With r2SCAN, we obtain for tetragonal Pb2MgSSe2 [I4mm] a heat of formation of -0.9 eV atom⁻¹. With rMS-RPBEl, we obtain for tetragonal BaAg2AlS4 [I-42m] (remark: doubtful: it includes the strain energy of another functional's geometry) a heat of formation of -0.9 eV atom⁻¹. Calculations on Fr8HfZrTe8 [Amm2] with PET-MAD-S 1.6 (machine-learned potential) yield a heat of formation of -1.2 eV atom⁻¹. Calculations on cubic AuPF6 [Fm-3m] with PBEsol yield a heat of formation of -1.9 eV atom⁻¹. With PET-OMAD-S (machine-learned potential), we obtain for tetragonal Pt4In3Ge [I4/mmm] (remark: doubtful: it relaxed to a cell whose proportions differ from the given one's by over 8%) a heat of formation of -0.3 eV atom⁻¹. With r2SCAN, we obtain for monoclinic Cd4Zn2S3Se3 [C2/m] a heat of formation of -0.6 eV atom⁻¹. Calculations on monoclinic Ca2ScMoO6 [C2/m] with vdW-DF-cx (remark: doubtful: it includes the strain energy of another functional's geometry) yield a heat of formation of -3.1 eV atom⁻¹. Calculations on Mn2ZnGa [P4/mmm] with PET-OMat-S (machine-learned potential) yield a heat of formation of -0.1 eV atom⁻¹. Calculations on CdI2-type SnSe2 with r2SCAN+rVV10 yield a heat of formation of -0.4 eV atom⁻¹. Experimentally, SnSe2 (P-3m1) has a formation enthalpy of -121.34 kJ/mol, or -0.41919 eV/atom. With PBEsol, we obtain for Rb2LaReN4 [I-4] a heat of formation of -0.6 eV atom⁻¹. Calculations on tetragonal Fe3GaZn2 [P4/mmm] with r2SCAN yield a heat of formation of 0.1 eV atom⁻¹. With HSE06, we obtain for CoAg [R-3m] (spins ferromagnetic) (remark: doubtful: it includes the strain energy of another functional's geometry) a heat of formation of 0.3 eV atom⁻¹.